Simulation summary

[r²SCAN] SrRh6Si4 (P-6m2): net magnetization = 0.0 μB/atom
[HSE06, on the structure from r2SCAN+rVV10, of the electrons alone, at long wavelengths] beta-PbO (Pbcm): HSE06-calculated refractive-index anisotropy Δn = 0.142, n_HSE06 = 2.431; vs lab value: size of the birefringence 0.2 (massicot), refractive index 2.61 (massicot, at 589 nm)
[r²SCAN] AlZr4N3 (P63/mmc), (10-10) surface: vacuum work function = 3.1 eV
[Boltzmann equation in r2SCAN] Zn3BeS4 (R3m): anisotropy factor κ_lat(max)/κ_lat(min) at T = 300 K from the BTE with the r2SCAN meta-GGA = 1.15, smallest principal value of the lattice thermal conductivity tensor at 300 K from the Boltzmann transport equation with r²SCAN = 16.82 W/m-K, r2SCAN average phonon linewidth-to-frequency ratio at 300 K = 1.2 %, average κL at 300 K (BTE, r2SCAN) = 18.48 W/m-K
[G0W0 with spin-orbit coupling] In5As3Se3 (Cm): calculated bandgap = 1.0 eV
[phonons alone in r2SCAN, at 300 K] Nb2Si (I4/mcm): conduction-electron mean free path at 300 K calculated with r2SCAN plus any correction for spin-orbit interaction = 4.5 nm, ρph(300 K) = 43.96 μΩ·cm
[linear response in r2SCAN] ScMgMo (P4/nmm): dimensionless e-ph coupling constant = 0.33
[HSE] gahnite (ZnAl2O4): HSE06 BTE lattice thermal conductivity κL in the best-conducting direction at 300 K = 29.45 W/m-K, HSE06 gain in phonon thermal conductivity at 300 K on removing isotope scattering = 2.98 %
[AMSET without the carriers' screening of phonons (r2SCAN's bands fitted to HSE06's, with spin-orbit coupling)] Cu2MgSiSe4 (Pmn21): μh (AMSET, 900 K) = 8 cm²/(V s), maximum p-type power factor at 900 K from AMSET = 11.7 μW/(cm K²), Seebeck coefficient calculated with AMSET at 900 K and a hole concentration of 10¹⁹ cm⁻³ = 479 uV/K, p-type zT_max at 900 K for an assumed κ_lat = 0.66, AMSET-calculated p-type mobility at 900 K along the axis with the second-highest mobility = 5 cm²/(V s), 1/τ_POP (holes, pure crystal, 900 K) = 179.5 per ps
[strained cells' stresses (r2SCAN+rVV10)] LaY3Se6 (P2_1/m): longitudinal elastic modulus (AMSET input) = 106 GPa
[r2SCAN+rVV10] AuTl2Bi (Cmcm): modulus of rigidity = 7 GPa, Young's modulus (Y) = 19 GPa
[r²SCAN] Ta4C3 (R3m): λ⟨ω²⟩ (r2SCAN) = 577 meV², logarithmic average phonon frequency ω_log in r2SCAN = 26.7 meV
[r2SCAN+rVV10] Li3PS4 (Pmn2_1): average volume per atom = 19 Å³/atom
[r²SCAN] RuSi4P4 (P1): upshift of the highest-wavenumber Raman line at 1% compressive linear strain = 15.5 cm^-1
[Boltzmann equation in the hybrid HSE06+D3] Sn3Se4 (R-3m), temperature: 300: average phonon broadening relative to mode frequency at 300 K from the BTE with the HSE06 hybrid functional = 2.06 %, coherence fraction κC/κL at 300 K (HSE06, BTE) = 6.74 %
[r²SCAN] Li6TlIn3 (P21/m): net magnetization = 0.0 μB/atom